the reaction Al(CH3)* + H* → Al* + CH4* on Al/Ni-terminated NiAl(110) by optB88-vdW//rev-vdW-DF2 (remark: this method puts whole depositions too far uphill) → reaction energy at infinite separation of the adsorbed species 0.61 eV